DFT results

- Ca2InGa3Al4 (space group P-4m2), neutral Ga vacancy (VGa) (4-fold site), 40-atom supercell, elemental reference states: PET-OMat-S (machine-learned potential) formation energy 0.72 eV
- CsInBr3 (space group R-3), neutral Cs vacancy (VCs), 30-atom supercell, elemental reference states: MACE-MPA-0 (machine-learned potential) formation energy 3.52 eV
- InAl3P3As (space group Pmm2), neutral P-on-As antisite (PAs), 64-atom supercell, elemental reference states: vdW-DF3-opt2 (remark: doubtful: it includes the strain energy of another functional's geometry) formation energy -0.25 eV
- PbBAsO5 (space group P31), neutral B interstitial, 24-atom cell, from the pure elements: PBEsol formation energy -1.37 eV
- Zr6ZnSb2 (space group P31m), neutral H interstitial (H_i), 27-atom supercell, elemental reference states: PET-MAD-S 1.6 (machine-learned potential) formation energy -0.75 eV
- RhPd3Te6 (space group R3), neutral Te vacancy (VTe) (site 1 of 2), 30-atom supercell, elemental reference states: HSE06 (remark: doubtful: it includes the strain energy of another functional's geometry) formation energy 1.01 eV
- La3Ga3Al (space group P-1), neutral Al-on-Ga antisite (AlGa) (next to 1 Al and 1 Ga), 28-atom supercell, elemental reference states: MACE-MPA-0 (machine-learned potential) formation energy 0.50 eV
- Ba2Au3Sn4Ge (space group P-4m2), neutral Ba vacancy (VBa), 30-atom supercell, elemental reference states: PBEsol formation energy 3.52 eV
- K4AgAuP2 (space group C2/m), neutral P-on-Ag antisite (PAg), 32-atom supercell, elemental reference states: PBEsol formation energy 0.75 eV
- Ba2ZnIn3Ga4 (space group P-4m2), neutral In vacancy (VIn) (4-fold site), 30-atom supercell, elemental reference states: HSE06 (remark: doubtful: it includes the strain energy of another functional's geometry) formation energy 1.29 eV
- Al2S3 (aluminium sulfide) (space group I4_1md), neutral Al-on-S antisite (AlS) (2-fold site), supercell of 40 atoms, under sulfur-rich conditions: LDA (remark: doubtful: it includes the strain energy of another functional's geometry) formation energy 7.16 eV
- Mg2Ga3AlO8 (space group C2/m), neutral O vacancy (next to 1 Al, 2 Ga and 1 Mg), 28-atom cell, from the pure elements: SevenNet-0+D3(BJ) (machine-learned potential) formation energy 5.60 eV